First-principles data

At the r2SCAN meta-GGA level, CaCoCu2O4 (space group P4/mmm) (remark: doubtful) shows a lowest ω_opt(Γ) (< 0 if imaginary) of 75.05 cm^-1.
According to DFT (PBEsol), GaAlP2 (space group P-4m2) (at 1.5 GPa) has a lowest ω_opt(Γ) (< 0 if imaginary) of 113.2 cm^-1, an orientation-averaged phonon thermal conductivity at room temperature of 48.77 W m⁻¹ K⁻¹, a κ_lat ⊥ c at room temperature of 51.74 W m⁻¹ K⁻¹, a lattice thermal conductivity κL along c at room temperature of 42.83 W m⁻¹ K⁻¹ and an isotropic average of the lattice thermal conductivity tensor at room temperature in the absence of isotopic disorder of 49.85 W m⁻¹ K⁻¹.
At the PET-OMat-S (machine-learned potential) level, Ga3O7V (space group R3m) shows a lowest ω_opt(Γ) (< 0 if imaginary) of 30.95 cm^-1.
At the PET-OMat-S (machine-learned potential) level, Co3Ag2Ni3 (space group P3m1) shows a lowest ω_opt(Γ) (< 0 if imaginary) of 35.71 cm^-1.
According to DFT-LDA, CdCu2SnTe4 (space group I-42m) has a lowest ω_opt(Γ) (< 0 if imaginary) of 44.64 cm^-1.
According to PET-MAD-S 1.6 (machine-learned potential), SrAg2Al (space group R-3m) has a lowest ω_opt(Γ) (< 0 if imaginary) of 86.03 cm^-1.
According to r2SCAN meta-GGA, post-perovskite GeMgO3 (space group Cmcm) has a lowest ω_opt(Γ) (< 0 if imaginary) of 127.9 cm^-1.
According to DFT (PBEsol), CuInO6Sn2 (space group R3) has a lowest ω_opt(Γ) (< 0 if imaginary) of 86.80 cm^-1.
According to PET-MAD-S 1.6 (machine-learned potential), Ga2PdPtTi2 (space group P-6m2) (P = 4 GPa) has a lowest ω_opt(Γ) (< 0 if imaginary) of 76.42 cm^-1.
According to HSE06 hybrid DFT, Ge2LaNiRu (space group I-4m2) has a lowest ω_opt(Γ) (< 0 if imaginary) of 125.0 cm^-1.
At the r2SCAN meta-GGA level, MgSeTeZn (space group R3m) shows a lowest ω_opt(Γ) (< 0 if imaginary) of 51.75 cm^-1, an orientation-averaged phonon thermal conductivity at room temperature of 13.88 W m⁻¹ K⁻¹, a κ_lat ⊥ c at room temperature of 15.25 W m⁻¹ K⁻¹ and an isotropic average of the lattice thermal conductivity tensor at room temperature in the absence of isotopic disorder of 14.62 W m⁻¹ K⁻¹.
At the HISS level, C15 TaV2 (space group Fd-3m) (+0.8% biaxial strain in the (111) plane) shows a lowest ω_opt(Γ) (< 0 if imaginary) of -43.60 cm^-1.
At the Hartree-Fock level, CuGaTe4Zn2 (space group I-42m) ((100) plane strained biaxially by -1.6%) shows a lowest ω_opt(Γ) (< 0 if imaginary) of 59.00 cm^-1.
At the MACE-MPA-0 (machine-learned potential) level, B2HfPbSe6 (space group R-3) shows a lowest ω_opt(Γ) (< 0 if imaginary) of 19.40 cm^-1.
According to MACE-MPA-0 (machine-learned potential), MgYZn2Hg (space group I-4m2) has a lowest ω_opt(Γ) (< 0 if imaginary) of 66.98 cm^-1.
At the HSE06 hybrid DFT level, NbO4Sr2 (space group I4/mmm) (-1% strain applied along the [110] axis) shows a lowest ω_opt(Γ) (< 0 if imaginary) of 86.31 cm^-1.
At the PET-OMat-S (machine-learned potential) level, As4CdGe2Mg (space group I-4) (P = 3 GPa) shows a lowest ω_opt(Γ) (< 0 if imaginary) of 44.52 cm^-1.
At the PET-MAD-S 1.6 (machine-learned potential) level, CuF3 (space group P6_322) (biaxially strained by -3% in the (10-10) plane, cell otherwise fixed) shows a lowest ω_opt(Γ) (< 0 if imaginary) of 175.5 cm^-1.
At the HISS level, CaGe2PdRu (space group I-4m2) shows a lowest ω_opt(Γ) (< 0 if imaginary) of 151.8 cm^-1.
According to r2SCAN meta-GGA, NiAs-type PtSn (space group P6_3/mmc) ((11-20) plane strained biaxially by +0.8%) has a lowest ω_opt(Γ) (< 0 if imaginary) of 72.86 cm^-1.
At the r2SCAN+D3(BJ) level, 3R-MoSe2 (+1.5% strain applied along the [1-100] axis) shows a lowest ω_opt(Γ) (< 0 if imaginary) of 169.6 cm^-1.
At the SG4 level, GaInO6Sc2 (space group P-3m1) shows a lowest ω_opt(Γ) (< 0 if imaginary) of 67.73 cm^-1, an average electronic part of the relative permittivity of 4.778, an isotropically averaged refractive index n(λ → ∞) of 2.186 and an optical birefringence (extraordinary minus ordinary) of -0.048.
According to r2SCAN meta-GGA, Ba4Se3Te (space group R-3m) has a lowest ω_opt(Γ) (< 0 if imaginary) of 46.29 cm^-1, an average electronic part of the relative permittivity of 4.931, an isotropically averaged refractive index n(λ → ∞) of 2.220 and an optical birefringence (extraordinary minus ordinary) of -0.005.
According to DFT (PBEsol), C2Ge2Si3 (space group R3m) (P = 4 GPa) has a lowest ω_opt(Γ) (< 0 if imaginary) of 29.93 cm^-1.